Computed values

At the r2SCAN meta-GGA level, Cu at the Σ5 CSL twist boundary on the (001) plane of fcc Al (substituted for Al, areal solute concentration 1.25 atoms/nm²) (remark: the solute changed the boundary's structure) shows a shortest Cu-Al contact of 2.52 angstrom and an extra boundary-normal displacement of the grains compared with the clean boundary (positive = expansion) of 0.00 angstrom.